1. monoclinic Y5ScSb6 [C2/m, monoclinic], ε_biax = +0.75% in the (001) plane: DFT (r2SCAN) longest Sc bond length in the first coordination shell 3.026 angstrom, εzz (z normal to the (001) plane) -0.679 %
2. trigonal Ba3SrRh2O9 [P-3m1, trigonal], 3 GPa: CHGNet 0.3.0 (machine-learned potential) average volume per atom 16 Å3/atom
3. hexagonal VCo7 [P-6m2, hexagonal]: DFT (r2SCAN) (remark: doubtful) C13 117.2 GPa, C33 385.0 GPa, C44 94.64 GPa, highest spin moment of any atom 1.886 Bohr magnetons, νH 0.307, longitudinal sound velocity vl (polycrystalline) 6.178 km/s
4. Hf2CoCu3Al2 [P3m1]: DFT (PBEsol) C33 262.6 GPa, C44 69.69 GPa, νH 0.287, longitudinal sound velocity vl (polycrystalline) 5.185 km/s, transverse wave speed cT in a polycrystalline solid 2.833 km/s, Debye temperature ΘD from the average sound velocity 385.2 K
5. T1-Mo5Si3, +1.5% uniaxial deformation along [110]: DFT (PBEsol) computed band-gap energy 0.0 eV [experimental value: unstrained Mo5Si3 (I4/mcm): band gap = 0 eV (metallic, no gap)]
6. tetragonal V5RhAl2 [P-4m2, tetragonal]: DFT (r2SCAN) average volume per atom 14 Å3/atom
7. orthorhombic Cr3Fe [Cmcm, orthorhombic], ε_biax = -0.8% in the (001) plane: DFT (r2SCAN) (remark: doubtful: the cells may be in different spin or electronic states, so their differences needn't come from the stated change) density of states within about 0.2 eV of the Fermi energy 0.865 states/eV per atom
8. CoPdSi2 [P4mm]: DFT (r2SCAN) density of states within about 0.2 eV of the Fermi energy 0.459 states/eV per atom, mean Fermi velocity ⟨vF⟩ 3.795 10⁵ m/s
9. rhombohedral NiTiO3 [R3, rhombohedral]: rigid-ion Morse (force field) bulk modulus 172 GPa
10. SrCrF6 [R-3m]: hybrid DFT (HSE06) net spin moment 0.2 μ_B/atom
11. tetragonal AgCuInGaSe4 [I-4, tetragonal]: r²SCAN0 computed band-gap energy 1.9 eV
12. tetragonal ordered MnGa0.5Al0.5 [P4/mmm, tetragonal]: hybrid DFT (HSE06) net spin moment 1.7 μ_B/atom
13. orthorhombic InB3N4 [Amm2, orthorhombic], ε_biax = +0.75% in the (010) plane: DFT (PBEsol) (remark: doubtful: two programs disagree under PBEsol) conduction-band effective mass 0.91 m0
14. monoclinic SnCd3S4 [Pm, monoclinic]: hybrid DFT (HSE06) density 4.566 g/cm^3, average nearest-neighbour interatomic distance 2.559 angstrom, unit-cell parameter a 7.247 angstrom, b lattice parameter 4.125 angstrom, c-axis lattice parameter 7.175 angstrom, lattice angle β of the conventional cell 97.84 °
15. orthorhombic Ga6P4SbAs [C222, orthorhombic]: HLE16 computed Eg^dir 1.276 eV
16. cubic Tl2WBr6 [Fm-3m, cubic]: hybrid DFT (HSE06) average volume per atom 32 Å3/atom
17. Cs3NbO4 [Imm2]: DFT (r2SCAN) (remark: doubtful) mh* (harmonic average over directions) 5.057 m0
18. monoclinic BaMg2Si2O7 [C2/c, monoclinic]: DSH computed Eg^dir 8.833 eV
19. cubic Mn3Ir [Pm-3n, cubic]: MACE-MPA-0 (machine-learned potential) (remark: not the ground state) softest optical mode frequency at q = 0 (negative if unstable) 89.15 cm^-1
20. VHf3S4Te4 [P3m1]: PBEsol+DMFT maximum PM-phase persistent d-shell moment 1.254 Bohr magnetons, max. instantaneous d moment 2.218 Bohr magnetons, quasi-particle mass in units of the bare band mass 2.120
21. rhombohedral SrLu2HfO6 [R-3, rhombohedral]: LAK heat of formation -3.7 eV atom⁻¹
22. tetragonal Zr2FeGaC [P4/mmm, tetragonal]: DFT (PBEsol) (remark: not the ground state) net spin moment 0.3 μ_B/atom
23. orthorhombic Pb4GaVO8 [Cmmm, orthorhombic], 2 GPa: hybrid DFT (HSE06) average volume per atom 13 Å3/atom
24. YTiPt6 [P4/mmm], +1.12% shear strain between [110] and [001]: HSE03 density of states within about 0.2 eV of the Fermi energy 0.364 states/eV per atom, elastic strain energy 0.703 meV/atom, shearing stress 1.265 GPa